{"compound": "AlGaAsSb", "space_group": "R3m, no. 160", "method": "DFT-PBE", "bulk modulus K [GPa]": 55}